Computed values

| formula | symmetry | system | theory | result |
|---|---|---|---|---|
| BeNa2GeSe2S2 | C2, No. 5 | - | r²SCANh | theoretical band gap 3.45 eV |
| CaAg2Se2 | P-3m1 | - | revTPSS | theoretical band gap 0.65 eV |
| InSbS3 | Cmc21 | -2.4% uniaxial strain along [010] | rVV10 | lowest optical phonon at the zone centre (negative if imaginary) 21.34 cm⁻¹ |
| GaIn3N2SbAs | Cm, No. 8 | - | r²SCAN+SOC | density of states within about 0.4 eV of the Fermi level 0.092 states/eV per atom |
| As4SeS3Cl4 | Cm, No. 8 | - | optB88-vdW | mean electron mass 0.51 electron masses |
| InGa2N3 | P3m1 | - | SevenNet-l3i5 (machine-learned potential) | volume 13.1 Å³ per atom |
| 9R-BaRuO3 | R-3m | +1.6% uniaxial strain along [0001], other dimensions held | DFT-HSE06 | density of states within about 0.4 eV of the Fermi level 0.366 states/eV per atom; energy relative to the unstrained cell 2.911 meV/atom; uniaxial stress, positive in tension 4.194 GPa |
| AlCuMg | I4mm, No. 107 | in the MgZnAl lattice | DFT-r2SCAN | mean distance to the nearest neighbour 2.681 Å; mean distance from the Cu site to its 12 nearest neighbours 2.785 Å |